formula, method, energy from the start [eV]
"Si: the Si(001) surface with 1 B, 4 P and 1 H added, structure 9c5b44", PBEsol, -0.15